According to r²SCAN+U shifted to the HSE06 gap, Sr2FeOsO6 (Fm-3m) has a direct absorption at 589 nm of 0.00 per μm and an efficiency of an ideal solar cell 0.5 μm thick by direct absorption of 14.9 %.
According to r²SCAN shifted to the HSE06 gap with spin–orbit coupling, antiperovskite Mg3BiN has a direct absorption at 589 nm of 13 per μm and an efficiency of an ideal solar cell 0.5 μm thick by direct absorption of 22.6 %.
At the r²SCAN shifted to the HSE06 gap with spin–orbit coupling level, TlI (Fm-3m) shows a direct absorption at 589 nm of 0.00 per μm and an efficiency of an ideal solar cell 0.5 μm thick by direct absorption of 17.3 %.
At the r²SCAN shifted to the HSE06 gap with spin–orbit coupling level, cubic Cs2Pb2O3 (I213) shows a direct absorption at 589 nm of 1.7 per μm and an efficiency of an ideal solar cell 0.5 μm thick by direct absorption of 21.7 %.
According to r²SCAN shifted to the HSE06 gap, Ga8As7P (F-43m) has a direct absorption at 589 nm of 3.6 per μm and an efficiency of an ideal solar cell 0.5 μm thick by direct absorption of 29.0 %.
According to r²SCAN shifted to the HSE06 gap, cubic Na3AsS4 (I-43m) has a direct absorption at 589 nm of 0.00 per μm and an efficiency of an ideal solar cell 0.5 μm thick by direct absorption of 1.2 %.
According to r²SCAN+rVV10 shifted to the HSE06 gap, cubic ordered CsSn0.5Ge0.5Br3 (Fm-3m) has a direct absorption at 589 nm of 14 per μm and an efficiency of an ideal solar cell 0.5 μm thick by direct absorption of 24.3 %.
According to r²SCAN+rVV10 shifted to the HSE06 gap, cubic Fr2TlInBr6 (Fm-3m) has a direct absorption at 589 nm of 0.00 per μm and an efficiency of an ideal solar cell 0.5 μm thick by direct absorption of 2.6 %.
At the r²SCAN shifted to the HSE06 gap level, cubic Rb4U3SnO12 (Im-3m) shows a direct absorption at 589 nm of 0.00 per μm and an efficiency of an ideal solar cell 0.5 μm thick by direct absorption of 3.3 %.
At the r²SCAN+rVV10 shifted to the HSE06 gap level, sulvanite-type Cu3VTe4 (P-43m) shows a direct absorption at 589 nm of 57 per μm and an efficiency of an ideal solar cell 0.5 μm thick by direct absorption of 20.2 %.
At the r²SCAN shifted to the HSE06 gap with spin–orbit coupling level, cubic ZnAl2Te4 (Fd-3m) shows a direct absorption at 589 nm of 3.5 per μm and an efficiency of an ideal solar cell 0.5 μm thick by direct absorption of 19.1 %.
According to r²SCAN+rVV10 shifted to the HSE06 gap, B1 CaPo has a direct absorption at 589 nm of 0.00 per μm and an efficiency of an ideal solar cell 0.5 μm thick by direct absorption of 9.0 %.
According to r²SCAN+U shifted to the HSE06 gap, cubic KHg2UCl6 (Fm-3m) has a direct absorption at 589 nm of 2.2 per μm and an efficiency of an ideal solar cell 0.5 μm thick by direct absorption of 15.1 %.
At the r²SCAN shifted to the HSE06 gap level, antiperovskite Mg3SbN shows a direct absorption at 589 nm of 7.1 per μm and an efficiency of an ideal solar cell 0.5 μm thick by direct absorption of 26.6 %.
At the r²SCAN shifted to the HSE06 gap level, cubic Nb2F5 (Im-3m) shows a direct absorption at 589 nm of 0.81 per μm and an efficiency of an ideal solar cell 0.5 μm thick by direct absorption of 8.5 %.
At the r²SCAN shifted to the HSE06 gap level, cubic NbIrCuGa (F-43m) shows a direct absorption at 589 nm of 44 per μm and an efficiency of an ideal solar cell 0.5 μm thick by direct absorption of 11.1 %.